Relaxed structures from a DFT study of W on Ni's site at the 1/2⟨110⟩ edge dislocation in Ni (Fm-3m)

They can include metastable forms and reference structures, such as a clean host or a free molecule. Learned potentials proposed many of the starting structures, and made any amorphous part.

The defect in the dipole's cell (Ni743W, net moment 474.1 μB), relaxed in RPBE with the first 508 atoms held:
744
Lattice="39.1815 0 0 0.065 24.6281 2.177 0 0 8.7077" pbc="T T T"
Ni 5.108 1.244 0.644
Ni 7.734 1.296 0.631
Ni 10.379 1.299 0.629
Ni 13.014 1.258 0.639
Ni 28.683 6.847 0.636
Ni 23.668 6.92 0.636
Ni 26.174 6.865 0.636
Ni 31.193 6.863 0.636
Ni 33.701 6.915 0.635
Ni 21.172 7.009 0.636
Ni 36.202 7.001 0.634
Ni 18.698 7.128 0.649
Ni 38.684 7.111 0.64
Ni 36.464 0.9 0.699
Ni 39.068 1.021 0.682
Ni 2.495 1.144 0.663
Ni 15.633 1.165 0.658
Ni 1.95 7.242 0.672
Ni 16.267 7.271 0.694
Ni 4.35 7.377 0.751
Ni 13.881 7.39 0.792
Ni 6.726 7.414 0.866
Ni 9.112 7.386 0.933
Ni 11.504 7.396 0.901
Ni 17.029 3.124 1.344
Ni 3.725 3.226 1.322
Ni 14.4 3.247 1.309
Ni 6.372 3.305 1.284
Ni 9.052 3.316 1.261
Ni 11.738 3.307 1.273
Ni 35.106 2.874 1.392
Ni 37.691 2.981 1.375
Ni 1.107 3.103 1.352
Ni 24.971 8.947 1.364
Ni 27.45 8.913 1.356
Ni 29.931 8.911 1.356
Ni 32.411 8.943 1.363
Ni 22.498 9.021 1.375
Ni 34.887 9.013 1.372
Ni 20.04 9.131 1.393
Ni 37.35 9.117 1.386
Ni 0.614 9.246 1.412
Ni 17.6 9.268 1.424
Ni 34.765 15.207 1.408
Ni 3.046 9.382 1.454
Ni 15.171 9.404 1.471
Ni 5.475 9.473 1.51
Ni 12.743 9.474 1.529
Ni 37.196 15.342 1.452
Ni 0.458 15.472 1.48
Ni 17.768 15.489 1.479
Ni 2.919 15.581 1.495
Ni 15.308 15.595 1.495
Ni 5.393 15.655 1.505
Ni 7.874 15.692 1.512
Ni 10.355 15.694 1.513
Ni 12.835 15.663 1.506
Ni 7.901 9.487 1.557
Ni 10.321 9.48 1.565
Ni 7.706 5.32 1.839
Ni 10.4 5.315 1.826
Ni 4.979 5.29 1.928
Ni 13.115 5.297 1.888
Ni 18.449 5.08 2.047
Ni 2.304 5.186 2.016
Ni 15.824 5.208 1.991
Ni 33.765 4.868 2.095
Ni 36.318 4.956 2.081
Ni 38.884 5.065 2.058
Ni 23.775 11.042 2.103
Ni 26.235 10.99 2.083
Ni 28.695 10.974 2.074
Ni 31.156 10.986 2.083
Ni 33.618 11.035 2.101
Ni 21.322 11.14 2.126
Ni 36.073 11.129 2.122
Ni 38.519 11.255 2.146
Ni 6.521 23.87 2.143
Ni 9.123 23.899 2.14
Ni 11.729 23.88 2.143
Ni 18.88 11.273 2.152
Ni 1.777 11.389 2.175
Ni 16.441 11.41 2.183
Ni 4.22 11.498 2.208
Ni 13.998 11.509 2.219
Ni 6.668 11.551 2.242
Ni 35.863 17.345 2.189
Ni 38.304 17.478 2.225
Ni 1.602 17.592 2.234
Ni 16.632 17.608 2.233
Ni 4.101 17.68 2.233
Ni 6.608 17.737 2.232
Ni 11.627 17.743 2.233
Ni 14.134 17.693 2.233
Ni 9.118 17.758 2.233
Ni 37.903 23.568 2.189
Ni 1.325 23.69 2.171
Ni 3.924 23.797 2.155
Ni 14.329 23.814 2.152
Ni 9.111 11.559 2.261
Ni 11.552 11.55 2.251
Ni 1.19 1.083 2.85
Ni 16.941 1.103 2.846
Ni 3.801 1.199 2.83
Ni 14.324 1.217 2.825
Ni 6.419 1.277 2.813
Ni 9.055 1.302 2.806
Ni 11.7 1.285 2.81
Ni 29.938 6.85 2.813
Ni 24.92 6.888 2.813
Ni 27.428 6.852 2.813
Ni 32.447 6.885 2.813
Ni 22.418 6.961 2.812
Ni 34.953 6.954 2.812
Ni 19.931 7.065 2.817
Ni 37.446 7.053 2.812
Ni 0.732 7.174 2.829
Ni 17.476 7.196 2.843
Ni 32.365 13.067 2.815
Ni 34.812 13.142 2.85
Ni 35.164 0.845 2.885
Ni 37.765 0.959 2.868
Ni 3.156 7.313 2.882
Ni 15.07 7.342 2.914
Ni 37.253 13.266 2.881
Ni 0.512 13.399 2.909
Ni 17.709 13.417 2.911
Ni 2.961 13.516 2.931
Ni 15.26 13.531 2.935
Ni 5.305 19.762 2.947
Ni 7.85 19.805 2.942
Ni 10.393 19.809 2.942
Ni 12.938 19.773 2.947
Ni 5.539 7.412 2.986
Ni 12.693 7.405 3.028
Ni 5.42 13.593 2.951
Ni 7.882 13.627 2.967
Ni 10.342 13.628 2.97
Ni 12.802 13.6 2.956
Ni 36.792 19.465 3.01
Ni 0.195 19.583 2.977
Ni 2.755 19.685 2.958
Ni 15.489 19.701 2.958
Ni 7.917 7.398 3.088
Ni 10.31 7.385 3.107
Ni 7.709 3.316 3.446
Ni 10.396 3.313 3.439
Ni 38.988 3.041 3.541
Ni 2.413 3.166 3.515
Ni 15.718 3.189 3.505
Ni 5.044 3.275 3.48
Ni 13.074 3.287 3.467
Ni 26.21 8.926 3.536
Ni 28.69 8.908 3.532
Ni 31.171 8.923 3.536
Ni 23.733 8.979 3.546
Ni 33.65 8.973 3.544
Ni 36.397 2.925 3.561
Ni 21.267 9.072 3.56
Ni 36.121 9.061 3.555
Ni 18.818 9.197 3.583
Ni 38.576 9.179 3.574
Ni 1.832 9.315 3.608
Ni 16.385 9.34 3.623
Ni 35.98 15.273 3.609
Ni 38.416 15.409 3.645
Ni 3.975 21.765 3.647
Ni 6.55 21.832 3.638
Ni 11.697 21.841 3.638
Ni 14.274 21.78 3.647
Ni 9.123 21.859 3.636
Ni 4.26 9.437 3.658
Ni 13.957 9.45 3.677
Ni 6.689 9.487 3.714
Ni 9.111 9.482 3.743
Ni 11.531 9.481 3.729
Ni 1.686 15.53 3.666
Ni 16.54 15.546 3.665
Ni 4.155 15.623 3.677
Ni 14.072 15.634 3.678
Ni 6.633 15.678 3.686
Ni 9.115 15.697 3.69
Ni 11.595 15.683 3.687
Ni 37.983 21.548 3.684
Ni 1.394 21.666 3.663
Ni 9.055 5.318 4.001
Ni 11.751 5.312 4.023
Ni 6.346 5.315 4.052
Ni 14.48 5.262 4.12
Ni 19.742 5.019 4.241
Ni 37.598 5.008 4.248
Ni 0.997 5.125 4.218
Ni 17.145 5.144 4.201
Ni 3.63 5.245 4.156
Ni 32.491 4.835 4.277
Ni 35.04 4.909 4.266
Ni 25.005 11.011 4.269
Ni 27.465 10.979 4.253
Ni 29.926 10.977 4.254
Ni 32.387 11.005 4.269
Ni 22.548 11.086 4.291
Ni 34.847 11.077 4.288
Ni 20.1 11.204 4.315
Ni 37.297 11.19 4.31
Ni 0.557 11.322 4.337
Ni 17.661 11.343 4.344
Ni 2.625 23.747 4.339
Ni 5.222 23.839 4.325
Ni 15.63 23.765 4.337
Ni 7.821 23.89 4.318
Ni 10.426 23.895 4.318
Ni 13.029 23.852 4.323
Ni 2.998 11.449 4.368
Ni 5.444 11.532 4.402
Ni 12.774 11.536 4.413
Ni 15.22 11.467 4.377
Ni 7.89 11.559 4.431
Ni 10.331 11.557 4.436
Ni 37.078 17.414 4.389
Ni 0.359 17.538 4.409
Ni 2.849 17.64 4.411
Ni 5.354 17.713 4.409
Ni 12.881 17.723 4.41
Ni 15.385 17.654 4.41
Ni 7.863 17.752 4.409
Ni 10.373 17.755 4.41
Ni 36.598 23.506 4.375
Ni 39.206 23.63 4.357
Ni 39.068 1.021 5.036
Ni 2.495 1.144 5.017
Ni 5.109 1.244 4.998
Ni 15.633 1.165 5.012
Ni 7.734 1.296 4.985
Ni 10.379 1.299 4.983
Ni 13.014 1.258 4.993
Ni 28.683 6.847 4.99
Ni 23.668 6.92 4.989
Ni 26.174 6.865 4.99
Ni 31.193 6.863 4.99
Ni 33.701 6.915 4.989
Ni 21.172 7.009 4.99
Ni 36.202 7.001 4.988
Ni 18.698 7.128 5.003
Ni 38.684 7.111 4.994
Ni 1.95 7.242 5.026
Ni 16.267 7.271 5.048
Ni 33.589 13.097 5.01
Ni 36.033 13.2 5.043
Ni 36.464 0.9 5.053
Ni 4.35 7.376 5.105
Ni 13.881 7.39 5.146
Ni 18.93 13.349 5.075
Ni 38.473 13.333 5.073
Ni 1.735 13.461 5.097
Ni 16.486 13.479 5.1
Ni 4.189 13.56 5.118
Ni 6.651 13.615 5.137
Ni 9.112 13.63 5.148
Ni 11.572 13.618 5.142
Ni 14.032 13.571 5.123
Ni 1.477 19.636 5.143
Ni 4.031 19.727 5.128
Ni 14.212 19.741 5.128
Ni 6.578 19.788 5.12
Ni 9.122 19.812 5.119
Ni 11.665 19.796 5.121
Ni 6.726 7.414 5.22
Ni 38.089 19.525 5.168
Ni 9.112 7.386 5.287
Ni 11.504 7.395 5.255
Ni 6.372 3.305 5.638
Ni 9.051 3.316 5.615
Ni 11.738 3.307 5.626
Ni 35.106 2.874 5.746
Ni 37.691 2.981 5.728
Ni 1.107 3.103 5.706
Ni 17.029 3.124 5.698
Ni 3.725 3.226 5.675
Ni 14.4 3.247 5.663
Ni 24.971 8.947 5.717
Ni 27.45 8.913 5.71
Ni 29.931 8.911 5.71
Ni 32.411 8.943 5.716
Ni 22.498 9.021 5.729
Ni 34.887 9.013 5.726
Ni 20.04 9.131 5.746
Ni 37.35 9.117 5.739
Ni 0.614 9.246 5.765
Ni 17.6 9.268 5.778
Ni 3.046 9.382 5.808
Ni 15.171 9.404 5.825
Ni 34.765 15.207 5.761
Ni 37.196 15.342 5.806
Ni 0.458 15.472 5.834
Ni 17.768 15.489 5.833
Ni 2.919 15.581 5.849
Ni 15.308 15.595 5.849
Ni 0.1 21.609 5.85
Ni 2.686 21.719 5.832
Ni 15.564 21.736 5.831
Ni 5.263 21.803 5.819
Ni 12.985 21.815 5.818
Ni 7.837 21.851 5.813
Ni 10.41 21.855 5.814
Ni 5.475 9.473 5.864
Ni 7.901 9.487 5.911
Ni 10.321 9.48 5.919
Ni 12.743 9.474 5.883
Ni 5.393 15.655 5.858
Ni 7.874 15.692 5.866
Ni 10.355 15.694 5.867
Ni 12.835 15.663 5.86
Ni 36.681 21.485 5.874
Ni 7.706 5.32 6.193
Ni 10.4 5.315 6.18
Ni 13.115 5.297 6.241
Ni 15.824 5.208 6.345
Ni 4.98 5.29 6.282
Ni 33.765 4.868 6.449
Ni 36.318 4.956 6.435
Ni 18.449 5.08 6.401
Ni 38.884 5.065 6.412
Ni 2.304 5.186 6.37
Ni 26.235 10.99 6.437
Ni 28.695 10.974 6.428
Ni 31.156 10.986 6.437
Ni 23.775 11.042 6.457
Ni 33.618 11.035 6.455
Ni 21.322 11.14 6.479
Ni 36.073 11.129 6.476
Ni 18.88 11.273 6.506
Ni 38.519 11.255 6.5
Ni 1.777 11.389 6.529
Ni 16.441 11.41 6.537
Ni 35.863 17.345 6.543
Ni 37.903 23.568 6.542
Ni 1.325 23.69 6.525
Ni 3.924 23.797 6.508
Ni 14.329 23.814 6.506
Ni 6.521 23.87 6.497
Ni 9.123 23.899 6.494
Ni 11.729 23.88 6.496
Ni 4.22 11.498 6.562
Ni 13.998 11.509 6.572
Ni 6.668 11.551 6.596
Ni 9.111 11.559 6.614
Ni 11.552 11.55 6.605
Ni 38.304 17.478 6.579
Ni 1.602 17.592 6.588
Ni 16.632 17.608 6.587
Ni 4.101 17.68 6.587
Ni 6.608 17.737 6.586
Ni 11.627 17.743 6.587
Ni 14.134 17.693 6.587
Ni 9.118 17.758 6.587
Ni 35.164 0.845 7.239
Ni 37.765 0.959 7.222
Ni 1.19 1.083 7.204
Ni 16.941 1.103 7.2
Ni 3.801 1.199 7.184
Ni 14.324 1.217 7.179
Ni 6.419 1.277 7.167
Ni 9.056 1.302 7.16
Ni 11.699 1.285 7.164
Ni 29.938 6.85 7.167
Ni 24.92 6.888 7.167
Ni 27.428 6.852 7.167
Ni 32.447 6.885 7.167
Ni 22.418 6.961 7.166
Ni 34.953 6.954 7.166
Ni 19.931 7.065 7.171
Ni 37.446 7.053 7.167
Ni 0.732 7.174 7.183
Ni 17.476 7.196 7.197
Ni 3.156 7.313 7.236
Ni 32.365 13.067 7.169
Ni 34.812 13.142 7.204
Ni 37.253 13.266 7.235
Ni 15.07 7.342 7.268
Ni 5.539 7.412 7.34
Ni 0.512 13.399 7.263
Ni 17.709 13.417 7.265
Ni 2.961 13.516 7.285
Ni 15.26 13.531 7.289
Ni 5.42 13.593 7.305
Ni 7.882 13.627 7.321
Ni 10.342 13.628 7.324
Ni 12.802 13.6 7.31
Ni 0.195 19.583 7.331
Ni 2.755 19.685 7.312
Ni 15.489 19.701 7.312
Ni 5.305 19.762 7.3
Ni 7.85 19.805 7.296
Ni 10.393 19.809 7.296
Ni 12.938 19.773 7.301
Ni 7.917 7.398 7.442
Ni 12.694 7.405 7.382
Ni 36.792 19.465 7.364
Ni 10.31 7.385 7.461
Ni 5.044 3.275 7.834
Ni 7.709 3.316 7.8
Ni 10.396 3.314 7.793
Ni 13.074 3.287 7.821
Ni 36.397 2.925 7.915
Ni 38.988 3.041 7.895
Ni 2.413 3.167 7.869
Ni 15.718 3.19 7.859
Ni 26.21 8.926 7.89
Ni 28.69 8.908 7.886
Ni 31.171 8.923 7.89
Ni 23.733 8.979 7.9
Ni 33.65 8.973 7.898
Ni 21.267 9.072 7.914
Ni 36.121 9.061 7.909
Ni 18.818 9.197 7.937
Ni 38.576 9.179 7.928
Ni 1.832 9.315 7.962
Ni 16.385 9.34 7.977
Ni 4.26 9.437 8.012
Ni 13.957 9.45 8.031
Ni 35.98 15.273 7.963
Ni 38.416 15.409 7.999
Ni 1.686 15.53 8.02
Ni 16.54 15.546 8.019
Ni 4.155 15.623 8.031
Ni 14.072 15.634 8.032
Ni 6.633 15.678 8.04
Ni 9.115 15.697 8.045
Ni 11.595 15.683 8.042
Ni 37.984 21.548 8.038
Ni 1.394 21.666 8.017
Ni 3.975 21.765 8.001
Ni 6.55 21.832 7.992
Ni 11.697 21.841 7.992
Ni 14.274 21.78 8.001
Ni 9.123 21.859 7.99
Ni 6.689 9.487 8.068
Ni 9.111 9.482 8.098
Ni 11.531 9.481 8.083
Ni 6.346 5.315 8.406
Ni 9.054 5.318 8.355
Ni 11.751 5.312 8.377
Ni 3.63 5.245 8.51
Ni 14.48 5.262 8.474
Ni 32.491 4.835 8.631
Ni 35.04 4.909 8.62
Ni 19.742 5.019 8.595
Ni 37.598 5.008 8.602
Ni 0.997 5.125 8.572
Ni 17.145 5.144 8.556
Ni 25.005 11.011 8.623
Ni 27.465 10.979 8.608
Ni 29.926 10.976 8.608
Ni 32.387 11.005 8.623
Ni 22.548 11.086 8.645
Ni 34.847 11.077 8.642
Ni 20.1 11.204 8.669
Ni 37.297 11.19 8.664
Ni 0.557 11.322 8.691
Ni 17.661 11.343 8.698
Ni 2.998 11.449 8.722
Ni 15.22 11.467 8.731
Ni 37.078 17.414 8.743
Ni 36.598 23.506 8.729
Ni 39.206 23.63 8.711
Ni 2.625 23.747 8.694
Ni 5.222 23.839 8.679
Ni 15.63 23.765 8.691
Ni 7.821 23.89 8.672
Ni 10.426 23.895 8.672
Ni 13.029 23.852 8.677
Ni 5.444 11.532 8.757
Ni 12.774 11.536 8.767
Ni 7.89 11.559 8.785
Ni 10.331 11.557 8.79
Ni 0.359 17.538 8.763
Ni 2.85 17.64 8.765
Ni 5.354 17.713 8.763
Ni 12.881 17.723 8.764
Ni 15.385 17.654 8.764
Ni 7.863 17.752 8.763
Ni 10.373 17.755 8.764
Ni 33.589 13.097 9.364
Ni 36.033 13.2 9.397
Ni 18.93 13.349 9.429
Ni 38.473 13.333 9.427
Ni 1.735 13.461 9.452
Ni 16.486 13.479 9.454
Ni 4.189 13.56 9.472
Ni 6.651 13.615 9.491
Ni 9.112 13.63 9.502
Ni 11.572 13.618 9.496
Ni 14.032 13.571 9.477
Ni 38.089 19.525 9.522
Ni 1.477 19.636 9.497
Ni 4.031 19.727 9.482
Ni 14.212 19.741 9.482
Ni 6.578 19.788 9.475
Ni 9.121 19.812 9.473
Ni 11.665 19.796 9.475
Ni 36.681 21.485 10.228
Ni 0.1 21.609 10.204
Ni 2.686 21.719 10.186
Ni 15.564 21.736 10.185
Ni 5.263 21.803 10.173
Ni 12.985 21.815 10.173
Ni 7.837 21.851 10.168
Ni 10.41 21.855 10.168
Ni 26.06 0.74 0.722
Ni 28.68 0.723 0.73
Ni 31.27 0.73 0.725
Ni 23.446 0.819 0.716
Ni 33.867 0.798 0.716
Ni 20.855 0.912 0.696
Ni 18.247 1.04 0.679
Ni 25.069 15.128 1.35
Ni 24.806 2.8 1.399
Ni 27.383 2.756 1.405
Ni 29.96 2.757 1.41
Ni 32.531 2.795 1.404
Ni 22.222 2.887 1.39
Ni 19.635 2.995 1.37
Ni 32.336 15.126 1.352
Ni 22.639 15.214 1.406
Ni 20.211 15.355 1.451
Ni 28.707 17.205 1.943
Ni 26.317 17.193 1.984
Ni 31.093 17.192 1.992
Ni 26.131 4.814 2.1
Ni 28.675 4.795 2.103
Ni 31.218 4.812 2.102
Ni 23.583 4.874 2.092
Ni 21.026 4.965 2.076
Ni 23.941 17.211 2.101
Ni 33.468 17.216 2.105
Ni 21.549 17.355 2.186
Ni 19.109 17.493 2.223
Ni 27.405 23.317 2.234
Ni 30.054 23.308 2.235
Ni 24.769 23.365 2.225
Ni 32.683 23.353 2.227
Ni 35.294 23.448 2.208
Ni 22.149 23.456 2.204
Ni 19.534 23.585 2.188
Ni 16.929 23.71 2.169
Ni 27.478 13.047 2.789
Ni 29.919 13.044 2.789
Ni 25.034 13.071 2.815
Ni 27.365 0.712 2.896
Ni 29.971 0.713 2.904
Ni 24.757 0.761 2.89
Ni 32.569 0.758 2.898
Ni 22.156 0.855 2.883
Ni 19.552 0.974 2.865
Ni 22.588 13.149 2.85
Ni 20.149 13.28 2.883
Ni 20.633 19.478 3.01
Ni 18.047 19.599 2.977
Ni 23.286 19.349 3.091
Ni 34.154 19.347 3.076
Ni 26.036 19.278 3.208
Ni 28.733 19.28 3.227
Ni 31.44 19.286 3.178
Ni 18.335 3.059 3.535
Ni 26.281 15.121 3.501
Ni 28.701 15.117 3.482
Ni 31.122 15.115 3.503
Ni 28.669 2.746 3.584
Ni 23.518 2.835 3.572
Ni 26.095 2.773 3.576
Ni 31.244 2.768 3.585
Ni 33.817 2.83 3.576
Ni 20.932 2.936 3.558
Ni 23.852 15.155 3.557
Ni 33.551 15.156 3.558
Ni 21.425 15.283 3.607
Ni 18.991 15.424 3.644
Ni 32.746 21.322 3.746
Ni 22.055 21.432 3.704
Ni 35.375 21.424 3.712
Ni 19.446 21.564 3.684
Ni 16.854 21.684 3.663
Ni 24.704 21.325 3.758
Ni 27.387 21.295 3.785
Ni 30.083 21.287 3.768
Ni 27.506 17.217 4.127
Ni 29.901 17.205 4.13
Ni 25.118 17.184 4.22
Ni 32.279 17.189 4.225
Ni 24.858 4.839 4.273
Ni 27.404 4.799 4.279
Ni 29.946 4.797 4.28
Ni 22.306 4.915 4.262
Ni 22.745 17.278 4.326
Ni 34.66 17.274 4.331
Ni 20.333 17.427 4.387
Ni 17.874 17.553 4.407
Ni 26.086 23.329 4.413
Ni 28.739 23.305 4.413
Ni 31.371 23.323 4.409
Ni 23.452 23.401 4.392
Ni 33.988 23.395 4.395
Ni 20.842 23.519 4.373
Ni 18.232 23.648 4.355
Ni 18.247 1.039 5.032
Ni 28.699 13.044 4.963
Ni 23.81 13.102 5.011
Ni 26.257 13.055 4.976
Ni 31.142 13.05 4.977
Ni 21.368 13.211 5.044
Ni 26.061 0.743 5.06
Ni 28.663 0.706 5.078
Ni 31.27 0.73 5.08
Ni 23.461 0.802 5.065
Ni 33.866 0.797 5.069
Ni 20.856 0.912 5.051
Ni 16.766 19.653 5.143
Ni 21.945 19.412 5.214
Ni 35.482 19.404 5.213
Ni 19.335 19.541 5.168
Ni 24.653 19.313 5.33
Ni 32.8 19.307 5.306
Ni 27.39 19.295 5.406
Ni 30.086 19.281 5.383
Ni 22.227 2.881 5.742
Ni 19.636 2.995 5.724
Ni 25.068 15.131 5.705
Ni 27.492 15.123 5.662
Ni 29.912 15.117 5.663
Ni 32.336 15.126 5.706
Ni 24.807 2.798 5.753
Ni 27.382 2.753 5.759
Ni 29.955 2.751 5.761
Ni 32.53 2.795 5.758
Ni 22.639 15.215 5.761
Ni 20.21 15.355 5.805
Ni 18.149 21.626 5.85
Ni 26.039 21.298 5.945
Ni 31.415 21.296 5.94
Ni 23.348 21.37 5.904
Ni 34.063 21.366 5.905
Ni 20.751 21.498 5.873
Ni 28.768 21.288 5.957
Ni 26.313 17.204 6.335
Ni 28.704 17.217 6.289
Ni 31.091 17.191 6.348
Ni 23.583 4.873 6.445
Ni 21.026 4.964 6.43
Ni 26.131 4.814 6.453
Ni 28.675 4.793 6.456
Ni 31.218 4.812 6.456
Ni 23.938 17.222 6.453
Ni 33.467 17.216 6.459
Ni 21.547 17.355 6.541
Ni 19.536 23.584 6.541
Ni 16.93 23.71 6.523
Ni 19.109 17.493 6.577
Ni 27.41 23.305 6.581
Ni 30.056 23.31 6.592
Ni 24.767 23.353 6.571
Ni 32.681 23.352 6.58
Ni 35.294 23.447 6.562
Ni 22.149 23.457 6.561
Ni 27.479 13.046 7.142
Ni 29.92 13.044 7.143
Ni 24.76 0.765 7.247
Ni 22.16 0.854 7.235
Ni 19.552 0.975 7.219
Ni 25.033 13.071 7.168
Ni 22.588 13.15 7.205
Ni 20.149 13.28 7.237
Ni 27.362 0.717 7.253
Ni 29.967 0.712 7.257
Ni 32.569 0.759 7.253
Ni 18.047 19.599 7.331
Ni 34.154 19.348 7.43
Ni 23.265 19.354 7.427
Ni 20.631 19.479 7.365
Ni 31.436 19.287 7.534
Ni 26.027 19.284 7.556
Ni 28.748 19.284 7.568
Ni 28.703 15.118 7.833
Ni 28.67 2.748 7.937
Ni 23.518 2.837 7.925
Ni 26.095 2.772 7.934
Ni 31.242 2.768 7.937
Ni 33.817 2.831 7.93
Ni 20.933 2.935 7.91
Ni 18.335 3.059 7.889
Ni 26.281 15.111 7.853
Ni 31.123 15.115 7.857
Ni 23.852 15.161 7.91
Ni 33.551 15.156 7.911
Ni 21.425 15.282 7.961
Ni 18.991 15.425 7.998
Ni 19.446 21.564 8.038
Ni 16.854 21.684 8.016
Ni 24.698 21.32 8.093
Ni 27.396 21.288 8.123
Ni 30.084 21.29 8.139
Ni 32.745 21.321 8.1
Ni 22.055 21.434 8.072
Ni 35.376 21.423 8.065
Ni 27.506 17.198 8.469
Ni 29.899 17.208 8.486
Ni 24.858 4.84 8.627
Ni 27.404 4.8 8.632
Ni 29.947 4.799 8.633
Ni 22.306 4.916 8.615
Ni 25.13 17.183 8.567
Ni 32.279 17.188 8.578
Ni 22.749 17.28 8.68
Ni 34.659 17.274 8.684
Ni 20.335 17.427 8.741
Ni 23.456 23.403 8.742
Ni 33.988 23.395 8.748
Ni 20.841 23.52 8.729
Ni 18.232 23.648 8.709
Ni 17.874 17.553 8.761
Ni 26.088 23.328 8.754
Ni 28.734 23.306 8.763
Ni 31.372 23.324 8.766
Ni 28.699 13.043 9.316
Ni 26.257 13.052 9.33
Ni 31.142 13.05 9.331
Ni 23.81 13.102 9.364
Ni 21.368 13.211 9.398
Ni 19.333 19.54 9.522
Ni 16.764 19.652 9.496
Ni 21.939 19.417 9.572
Ni 35.483 19.403 9.567
Ni 24.604 19.288 9.651
Ni 27.426 19.263 9.74
Ni 30.087 19.288 9.746
Ni 32.803 19.305 9.658
Ni 27.492 15.117 10.015
Ni 29.912 15.116 10.017
Ni 20.735 21.5 10.227
Ni 18.144 21.627 10.203
W 26.037 21.263 10.289
Ni 28.728 21.291 10.313
Ni 31.431 21.296 10.295
Ni 23.383 21.372 10.263
Ni 34.067 21.366 10.258
